{"compound": "Hf5Ge3", "space_group": "P63/mcm, hexagonal", "system": "Al_{Ge} defect, 8.33% Al substitution", "method": "LAK", "density of states within about 0.4 eV of the Fermi level [states/eV per atom]": 0.463}
{"compound": "Ni3Pt5Ge2Si6", "space_group": "Pm, monoclinic", "method": "r²SCAN", "density of states within about 0.4 eV of the Fermi level [states/eV per atom]": 0.280}
{"compound": "Si5C3Ge2", "space_group": "Cm, monoclinic", "system": "neutral Ge_{Si} defect (site 5 of 5), calculated in a cell of 30 atoms", "method": "GGA-PBE", "density of states within about 0.4 eV of the Fermi level [states/eV per atom]": 0.220}
{"compound": "ordered W0.5Mo0.5Si2", "space_group": "Fddd, orthorhombic", "method": "vdW-DF-cx", "density of states within about 0.4 eV of the Fermi level [states/eV per atom]": 0.119}
{"compound": "Pd5La", "space_group": "P6/mmm, hexagonal", "system": "neutral V_{Pd} defect (8-fold site), calculated in a cell of 36 atoms", "method": "GGA-PBEsol", "density of states within about 0.4 eV of the Fermi level [states/eV per atom]": 0.710}
{"compound": "Al3TiC3", "space_group": "P63/mmc, hexagonal", "method": "GGA-PBE", "density of states within about 0.4 eV of the Fermi level [states/eV per atom]": 0.219}
{"compound": "ordered W0.5Mo0.5N", "space_group": "Pmm2, orthorhombic", "method": "DFT-LDA", "density of states within about 0.4 eV of the Fermi level [states/eV per atom]": 0.505}
{"compound": "IrCaO3", "space_group": "Cmcm, orthorhombic", "system": "neutral V_{Ir} defect, calculated in a cell of 30 atoms", "method": "GGA-PBE", "remark": "doubtful", "density of states within about 0.4 eV of the Fermi level [states/eV per atom]": 0.688, "net spin moment of the cell [μB]": 0.003, "largest spin moment on one atom [μB]": 0.000, "spin polarisation near the Fermi level [%]": -8.16}